MACE-MPA-0 (machine-learned potential) run on CuIrMo4TaW (Pmm2, #25) finished: volume per atom = 15.5 Å3/atom